We ran HSE06 on r2SCAN+rVV10 geometries on Y/Ta co-doped tetragonal ZrO2 (P42/nmc) with 12.5% Y and 12.5% Ta on the cation sites (stress-free, one quasi-random Zr24Y4Ta4O64 cell) (remark: not checked against measurements) and found that its calculated electronic band gap (counting any defect levels) is 5.40 eV.

When N on O's site in amorphous InGaZnO4 (cooled at 270 K/ps) (at an O site originally bonded to Zn at 1.89 Å, Zn at 1.95 Å, Zn at 2.10 Å, In at 2.17 Å, Fermi level at the conduction band minimum, against ½N2 and ½O2) is calculated with DD-PBE0 (remark: a learned potential made the glass; not checked against measurements, and a related check on crystals missed; a single hole may be bound too weakly; one site in one model), the formation energy in charge state 0 is 4.59 eV.